According to SCAN, the titanium molybdenum nitride Ti2MoN3 (space group P-3m1, #164) (pressurized to 10 GPa) has a cell volume per atom of 9 Å3/atom. At the optB88-vdW level, ordered InP0.75As0.25 (space group Amm2, #38) shows a cell volume per atom of 28 Å3/atom. According to WC, the Ta-W-Co compound Ta2WCo9 (space group R3m, #160) ([0001] axis strained uniaxially by +0.75%) has a DOS near E_F (about ±0.4 eV) of 0.959 states/eV per atom. According to r²SCAN, ordered BaZr0.5Hf0.5O3 (space group Fm-3m, #225) has a cell volume per atom of 15 Å3/atom. At the GGA-PBEsol level, SbNbS4 (space group P-6m2, #187) shows a theoretical band gap of 0.0 eV. According to r²SCAN, the vanadium oxide VO2 (space group I4_1/amd, #141) has a ρ of 4.245 g/cc, a ⟨d_NN⟩ of 1.898 Å, an a of 3.776 Å, a c lattice constant of 9.102 Å and an average nearest-neighbor distance at the 6-coordinate V site of 1.916 Å. When VO2 (P21/c) is measured, the density is 4.65 g/cm³ (specific gravity). According to GFN1-xTB (tight binding), ordered W0.75Mo0.25Se2 (space group Pmm2, #25) has a hole effective mass (harmonic mean over directions) of 0.761 m0. According to LDA, NbPBr (space group P-6m2, #187) has a cell volume per atom of 19 Å3/atom. According to HSE, PbMgSeTe (space group R3m) has a theoretical minimum direct band gap of 1.461 eV. According to revPBE, CrSeO4 (space group C2/c) has a maximum spin magnetic moment on a single atom of 3.633 μ_B. At the r²SCAN level, TiSiO4 (space group Cmmm, #65) shows a theoretical band gap of 1.5 eV. At the MACE-MPA-0 (machine-learned potential) level, SrPbZrTiO6 (space group Pmm2) shows a cell volume per atom of 14 Å3/atom.